Crystal  Symmetry  Case  Theory  Workfunction [eV]
TaMn2S6  C2/m  sheet, 1 layer  r2SCAN+rVV10  5.33
monoclinic Ac2Cu2O5(0 0 1) surface  C2/m  9.8 Å film  HSE06 hybrid DFT  2.21
orthorhombic Fe4PdNi5(1 1 0) surface  Pmmm  4.1 Å film  r2SCAN meta-GGA  4.85
tetragonal Y5CuIn4(1 1 0) surface  P4/mmm  9.9 Å film  HSE06 hybrid DFT  3.47